Calculated properties

Q: What does r2SCAN meta-GGA give for a single N atom inserted into amorphous W₆₄B₂₀N₁₆ (averaged over structural models) (remark: not checked against measurements; a cell of the glass isn't fully settled; the settled glass's own saddles weren't calculated, which makes the barrier unsure; exchange with the host's own atoms wasn't searched, and may be easier; a learned potential made the glass)?
A: The zero-point energy correction to the activation energy for permeation, N₂(g) reference is 0.00 eV.

Task: estimate the r2SCAN meta-GGA result for a single Br atom inserted into amorphous Ti₄₂Si₈N₅₀ (averaged over structural models) (remark: not checked against measurements; an unconverged hop may be higher; leaves out a cell with no converged saddle; a learned potential made the glass).
Answer: zero-point energy correction to the activation energy for permeation, Br₂(g) reference 0.02 eV

Q: What does r2SCAN meta-GGA give for an extra Ar atom in amorphous TiSi (mean over cells) (remark: not checked against measurements; the chain of hops may not join up in DFT; a learned potential made the glass)?
A: The zero-point correction to the activation energy of permeation (from Ar gas) is 0.04 eV.